First-principles data

Q: What does r²SCAN+rVV10 give for single Sn atom on freestanding 1H-MoS₂ monolayer with an S divacancy formed by removing the top and bottom S atoms of one column (remark: not checked against measurements; the top is a crossing of two electronic states; assumes that the spin changes freely)?
A: The barrier to pass through the sheet from where it lands is 3.82 eV.

Task: estimate the HSE06+rVV10 on r²SCAN+rVV10 geometries result for single Li atom on freestanding 1H-WSe₂ monolayer with an Se divacancy formed by removing the top and bottom Se atoms of one column (remark: not checked against measurements; the path crosses beside the opening).
Answer: barrier to pass through the sheet from where it lands 3.52 eV

Task: estimate the rev-vdW-DF2 on r²SCAN+rVV10 geometries result for single aluminum adatom on suspended monolayer GaS without defects (remark: not checked against measurements).
Answer: barrier to pass through the sheet from where it lands 1.62 eV

Task: estimate the r²SCAN+rVV10 result for single Rh atom on free-standing pristine h-BN monolayer (remark: not checked against measurements).
Answer: barrier to pass through the sheet from where it lands 5.73 eV

Q: What does HSE06+rVV10 on r²SCAN+rVV10 geometries give for one Ir atom on free-standing pristine graphene sheet under 2% biaxial tension (remark: not checked against measurements)?
A: The barrier to pass through the sheet from where it lands is 7.44 eV.

Task: estimate the rev-vdW-DF2 on r²SCAN+rVV10 geometries result for one Ni atom on free-standing pristine graphene, at 6% biaxial tension (remark: not checked against measurements).
Answer: barrier to pass through the sheet from where it lands 3.13 eV

Q: What does HSE06+rVV10 on r²SCAN+rVV10 geometries give for one Sc atom on a free-standing trigonal-prismatic (1H) MoSe₂ monolayer missing one Se atom from its upper face (remark: not checked against measurements)?
A: The barrier to pass through the sheet from where it lands (from above) is 3.64 eV and the barrier to pass through the sheet from where it lands (from below) is 1.12 eV.

Task: estimate the r²SCAN+rVV10 on rev-vdW-DF2 geometries result for lone W atom on a substrate-free pristine 1H-TaS₂ single layer (remark: not checked against measurements; noisy, as this method makes the sheet falsely magnetic).
Answer: barrier to pass through the sheet from where it lands 2.09 eV and barrier to pass through the sheet from its deepest site 2.66 eV

Task: estimate the RPBE on r²SCAN+rVV10 geometries result for single lithium atom on free-standing graphene with a C monovacancy under a 2% biaxial tensile strain (remark: not checked against measurements).
Answer: barrier to pass through the sheet from where it lands 2.44 eV

Q: What does rev-vdW-DF2 on r²SCAN+rVV10 geometries give for one Ta atom on a freestanding ML h-BN membrane with a single N-site vacancy (V_N) (remark: not checked against measurements; a trap on the path costs more to leave; from below, a trap on the path costs more to leave; leaving the opening costs more)?
A: The barrier to pass through the sheet from where it lands (from above) is 2.20 eV and the barrier to pass through the sheet from where it lands (from below) is 2.21 eV.

Q: What does rev-vdW-DF2 on r²SCAN+rVV10 geometries give for one Ta atom on free-standing monolayer 1H-WSe2 with two neighbouring Se vacancies in the upper face (remark: not checked against measurements; from below, a trap on the path costs more to leave; assumes that the spin changes freely)?
A: The barrier to pass through the sheet from where it lands (from above) is 4.77 eV.

Task: estimate the RPBE on r²SCAN+rVV10 geometries result for one Ru atom adsorbed on a freestanding 1H-MoS₂ monolayer bearing one upper-surface V_S, at 2% biaxial tension (remark: not checked against measurements; from below, a trap on the path costs more to leave; assumes that the spin changes freely).
Answer: barrier to pass through the sheet from where it lands (from above) 3.15 eV and barrier to pass through the sheet from where it lands (from below) 1.49 eV

Task: estimate the RPBE on r²SCAN+rVV10 geometries result for one Na atom on a freestanding ML h-BN membrane with a single N-site vacancy (V_N) (remark: not checked against measurements).
Answer: barrier to pass through the sheet from where it lands (from above) 4.81 eV and barrier to pass through the sheet from where it lands (from below) 4.82 eV

Task: estimate the RPBE on r²SCAN+rVV10 geometries result for Hf single atom on pristine 1T-phase HfS₂ monolayer, free-standing (remark: not checked against measurements).
Answer: barrier to pass through the sheet from where it lands 2.38 eV

Task: estimate the rev-vdW-DF2 on r²SCAN+rVV10 geometries result for one Mo atom on free-standing graphene with a six-atom hole (one ring) whose 6 rim atoms are replaced by O (remark: not checked against measurements).
Answer: barrier to pass through the sheet from where it lands 0.05 eV and barrier to pass through the sheet from its deepest site 2.22 eV

Q: What does HSE06+rVV10 on r²SCAN+rVV10 geometries give for Cs single atom on pristine 1T-phase ZrS₂ monolayer, free-standing (remark: not checked against measurements; may not be converged)?
A: The barrier to pass through the sheet from where it lands is 7.81 eV.

Task: estimate the rev-vdW-DF2 on r²SCAN+rVV10 geometries result for one Mg atom on free-standing graphene with a six-atom hole (one ring) whose 6 rim atoms each carry one F (remark: not checked against measurements; a trap on the path costs more to leave).
Answer: barrier to pass through the sheet from where it lands 0.04 eV

Task: estimate the rev-vdW-DF2 on r²SCAN+rVV10 geometries result for a single Ta adatom on suspended single-layer 1H-MoS₂ in which one vertical S pair is replaced by O (remark: not checked against measurements).
Answer: barrier to pass through the sheet from where it lands 1.93 eV

Q: What does rev-vdW-DF2 on r²SCAN+rVV10 geometries give for one Au adatom on free-standing monolayer 1H-MoS₂ with two S vacancies, one per face at the closest possible separation, under 2% biaxial tensile strain (remark: not checked against measurements; the top is a crossing of two electronic states; leaving the opening costs more)?
A: The barrier to pass through the sheet from where it lands is 2.20 eV.

Q: What does RPBE on r²SCAN+rVV10 geometries give for single Li atom on freestanding 1H-MoSe₂ monolayer with an Se divacancy formed by removing the top and bottom Se atoms of one column (remark: not checked against measurements)?
A: The barrier to pass through the sheet from where it lands is 3.92 eV.

Q: What does r²SCAN+rVV10 give for a single Ir adatom on suspended single-layer 1H-MoS₂ in which one vertical S pair is replaced by O (remark: not checked against measurements)?
A: The barrier to pass through the sheet from where it lands is 2.99 eV.

Task: estimate the r²SCAN+rVV10 result for single tin adatom on suspended monolayer GaS without defects (remark: not checked against measurements; assumes that the spin changes freely).
Answer: barrier to pass through the sheet from where it lands 1.97 eV

Task: estimate the HSE06+rVV10 on r²SCAN+rVV10 geometries result for Nb single atom on pristine 1T-phase SnS₂ monolayer, free-standing (remark: not checked against measurements; may not be converged; a trap on the path costs more to leave; assumes that the spin changes freely).
Answer: barrier to pass through the sheet from where it lands 1.68 eV

Task: estimate the rev-vdW-DF2 on r²SCAN+rVV10 geometries result for Al single atom on pristine 1T-phase PtSe₂ monolayer, free-standing (remark: not checked against measurements; may not be converged; a trap on the path costs more to leave).
Answer: barrier to pass through the sheet from where it lands 0.21 eV